formula; case; method; shortest bond length Si-N [Å]; longest bond length Si-N [Å]
β-Si3N4 (10-10) facet functionalized with NH2 at 4.5/nm² and NH at 4.5/nm²; "surface Si atom (bonded to 4 N; 2.9 Å below the surface's top heavy atom; one of 6 alike)"; r2SCAN+rVV10; 1.72; 1.74